Calculated properties

Formula	Symmetry	System	Method	Remark	Result
(110) face of CsCl-type RhAl with an isolated N adatom in each surface cell	-	slab supercell with a 100 Å² surface area per side	r2SCAN meta-GGA	-	d(Al–N), mean over bonds between added atoms and substrate 1.82 angstrom; d(Rh–N), mean over bonds between added atoms and substrate 2.23 angstrom
gaseous ZnCl(OAc)⁻	-	doublet, anion of: (acetato)chlorozinc	ωB97X-D3(BJ)	-	ZPVE 1.402 eV
Si2N2O	Cmc21	Ti on Si's site, charge -2, spin 1, about C1 symmetry, nucleus: Si with 3 N at 1.64 to 1.75 Å and 1 O at 1.65 Å, 3.13 Å from the atom with the most spin	r2SCAN on HSE06 geometries	this charge is never the stable one; the ground state is unsure; the isotropic part lacks core polarization	²⁹Si isotropic hyperfine coupling constant -19.3 MHz; axial component b of the ²⁹Si hyperfine tensor (A∥ = a + 2b) 0.55 MHz
*MoOBr → *MoBr + *O over Mo(110)	-	-	rev-vdW-DF2	further bonds break past the saddle	d(Mo–O) at the transition state for the bond being cleaved 2.90 angstrom; imaginary frequency of the transition state (magnitude, rigid slab) 29 1/cm; total net Bader charge of the adsorbed species in the TS geometry -1.42 e; change in forward activation energy on including zero-point energy -0.01 eV
bare Ru(0001)	-	reaction [C5H6O2]H* + Ti(NMe2)4 → [C5H6O2]Ti(NMe2)3* + HNMe2 (Ti(NMe2)4 = tetrakis(dimethylamido)titanium) at a full inhibitor layer of acetylacetone (enol) (bound by Hacac → C5H7O2* + ½ H2; 2.5 per nm²), 1.57 nm² cell, gas at 10 Pa	transition-state theory on r2SCAN+rVV10	not checked against measurements; with estimated vibrations	kB T² d ln k/dT for the reaction from the adsorbed state at 250 °C 0.38 eV; log10 of the prefactor of the reaction from the adsorbed state in s⁻¹ at 250 °C 8.1; log10 of the surface reaction rate constant relative to the adsorbed state, k in s⁻¹, T = 250 °C 4.4; log kb (base 10, backward reaction, s⁻¹) at 250 °C 8.5; lg of the reactive collision probability at the surface at 250 °C -6.6
4H-SiC(0001) surface whose top silicon atoms each carry one chemisorbed OH	-	Cl atom (bonded to Al; accepting an H bond from O; one of 3 alike) of intact adsorbed AlCl3, coverage 1.02 × 10¹⁴ cm⁻²	r2SCAN on r2SCAN+rVV10 geometries	an idealized termination	Bader atomic charge q(Cl) in the electronic ground state -0.78 e; q_Bader(Cl) with the core hole (hole charge included) 0.02 e; Bader electrons gained by the adsorbate upon core-hole creation (overestimates the charge transfer) 0.14; CLS_max − CLS_min for Cl 2p3/2 over like atoms (initial state) 0.11 eV
gaseous GeHFCl	-	name: chlorofluorogermyl radical	ωB97M-V//ωB97X-D3(BJ)	-	energy change of the cation on relaxation from the neutral geometry -1.19 eV; ΔE_relax (anion, neutral geometry → anion geometry) -0.80 eV
one N atom filling a single Si vacancy 0.7 Å beneath the Si/Ti-terminated (210) facet of TiSi	-	axes b < c < a, N relaxes off the site	rev-vdW-DF2	-	height of the nitrogen atom over the uppermost atoms of the pristine surface -0.87 angstrom; off-center displacement of N 0.96 angstrom; nearest-neighbor N–Ti distance 1.86 angstrom; Bader charge of the nitrogen atom -1.50 e; maximum host-atom displacement 0.50 angstrom